{"compound": "inward diffusion of P at the Co/Si-terminated CoSi2(110) surface", "system": "1.2 P atoms/nm², from its most stable site on the surface to that up to 2.15 Å deep", "method": "RPBE + harmonic transition-state theory on rescaled rev-vdW-DF2 geometries and vibrations", "remark": "not checked against measurements; the saddle leads to a state with a displaced host atom", "log₁₀(k/s⁻¹) at 200 °C": -23.7, "log₁₀(k/s⁻¹) at 300 °C": -17.3, "log₁₀(k/s⁻¹) at 400 °C": -12.9}